DFT results

crystal & symmetry & system & theory & work function [eV] \\
\hline
Cd2AuAg & Fm-3m, #225 & (110) surface plane & DFT (PBE) & 4.4 \\
Pd2BaLi2 & I4/mmm, #139 & (110) surface plane & DFT (r2SCAN) & 2.7 \\
KCu2Se2 & I4/mmm & (101) surface & DFT (PBE) & 4.9 \\
ZnCu2Zr & Fm-3m, #225 & (211) surface plane & r2SCAN+rVV10 & 4.1 \\
ZnPt5P & P4/mmm, #123 & (001) surface plane & DFT (r2SCAN) & 5.4 \\
SnAc3 & Pm-3m, #221 & (110) surface plane & DFT (PBE) & 2.6 \\
LaPt & Cmcm & (010) surface & DFT (r2SCAN) & 2.5 \\
Al2Pt2LiNa & P-3m1, #164 & (0001) surface plane & r2SCAN+rVV10 & 2.7 \\
CaBa & Pm-3m, #221 & (110) surface plane & r2SCAN+rVV10 & 2.5 \\
Pb3NiBa & I4mm, #107 & (100) surface plane, no spin & r2SCAN+rVV10 & 3.5 \\
B2 RhY & Pm-3m, #221 & (211) surface plane & r2SCAN+rVV10 & 3.1 \\
ScCaSi & Pnma, #62 & (101) surface plane & DFT (r2SCAN) & 2.9 \\
Ir2SrSi2 & I4/mmm, #139 & (001) surface plane & DFT (r2SCAN) & 1.6 \\
B2 IrSc & Pm-3m, #221 & (211) surface plane & DFT (PBE) & 3.5 \\
ThPtSn & F-43m & (110) surface & r2SCAN+rVV10 & 3.6 \\
Rh7Sr3Li2 & R-3m, #166 & (0001) surface plane, another cut & DFT (r2SCAN) & 2.4 \\